Computed values

EAM (force field) predicts that PdFePt5 in Cm (remark: doubtful: the cell and its end members may not have kept one structure) has a ΔE_mix vs. C2/m PdPt6 and C2/m PdFe6 of -135.5 meV/atom.